{"formula": "hexagonal La₃Pd₂CuAl₃", "sg": "P6̄2m, No. 189", "xc": "MACE-MPA-0 (machine-learned potential)", "lowest optical phonon frequency at Γ (imaginary shown as negative) [cm-1]": 50.22}
{"formula": "tetragonal ZnGaAlS₄", "sg": "I4̄, No. 82", "case": "substitutional Hg impurity at the Zn site, sublattice concentration 1/5", "xc": "GGA-PBEsol", "calculated maximum gap around the Fermi energy [eV]": 2.561, "calculated energy separation between the highest filled and lowest empty states [eV]": 2.561}